Simulation summary

## Na4MgNp3N8 (R-3m)
DFT (r2SCAN) results
mean Bader basin volume (Na): 8.8 Å³
mean Bader basin volume (Mg): 5.6 Å³
mean Bader basin volume (Np): 15.3 Å³
mean Bader basin volume (N): 16.9 Å³